Computed values

- Y2ZnSn (P2_1/m): PET-OMat-S (machine-learned potential) polycrystalline shear modulus in the Voigt-Reuss-Hill approximation 30.65 GPa, Young's modulus (Voigt–Reuss–Hill average) 78.65 GPa, ν_VRH 0.283, polycrystalline longitudinal sound velocity 4.184 km s⁻¹, shear sound speed (polycrystalline) 2.301 km s⁻¹, Debye characteristic temperature from elastic data 257.9 K
- La2GaTe (Cmcm), (001)-oriented surface, 17.4 Å thick film: r2SCAN+SOC average DOS within approximately ±0.2 eV of the Fermi level 0.693 states/eV per atom